Computed values

1. Li2CrF6 (P42/mnm), Zn substituting for Li, 1 in 8: r2SCAN total spin moment ms of the cell 9 μB, maximum site-projected spin moment 2.076 μB
2. tetragonal GdSF (P4/nmm), neutral interstitial lithium atom (Liᵢ), 24-atom cell, from the pure elements: r2SCAN E_f 0.85 eV